HSE06 ΔSCF on r²SCAN+rVV10 geometries gives a surface Mg atom (bonded to 5 O, and to I of the adsorbate; level with the adsorbate-free surface's top heavy atom; one of 2 alike) beside intact adsorbed SiH2I2 on clean MgO(100) slab (surface coverage 0.71 nm⁻²) (remark: its lab check passed, but had no case like this; its calibration, in a metal, may not carry over) a Mg 2p3/2 core-level binding energy (CLBE, from the surface's pre-adsorption vacuum level, aligned to one measured peak) of 53.88 eV.
HSE06 ΔSCF on r²SCAN+rVV10 geometries predicts that a Mg atom (in C5H5Mg; bonded to 5 C, and to 3 O of the surface) of the adsorbed product of the step O-H* + MgCp2 → O-Mg(C5H5)* + CpH on surface-hydroxylated m-HfO2(001) (7.6 OH_br/nm²) (surface coverage 0.95 nm⁻²) (remark: its lab check passed, but had no case like this; its calibration, in a metal, may not carry over; the product may have lower forms) has a Mg 2p3/2 core-level binding energy (CLBE, from the surface's pre-adsorption vacuum level, aligned to one measured peak) of 55.04 eV.